DFT (r2SCAN) predicts that Y8NSe3S4 (R-3m) has a 450 nm reflectance of 23 %, a 550 nm reflectance of 46 %, a 633 nm reflectance of 54 % and a 650 nm reflectance of 56 %.
DFT (r2SCAN) predicts that Al4Ce (I4/mmm) has a Ce 5d partial density of states at the Fermi level per eV per Ce atom of 0.88, a Ce 4f partial density of states at the Fermi level per eV per Ce atom of 1.27 and an Al 3p partial density of states at the Fermi level per eV per Al atom of 0.25.
DFT (r2SCAN) gives PtCuSr2O6 (P21/c) a theoretical band gap E_g of 0.00 eV.
DFT (r2SCAN) predicts that Zn3RuY4 (Pmmm) has an Y 4d PDOS per atom integrated over occupied states of 2.4, an occupied Y 4d band center relative to the Fermi level of -1.77 eV, a Ru 4d PDOS per atom integrated over occupied states of 7.5, an occupied Ru 4d band center relative to the Fermi level of -1.73 eV, a Zn 3d PDOS per atom integrated over occupied states of 9.9 and an occupied Zn 3d band center relative to the Fermi level of -7.22 eV.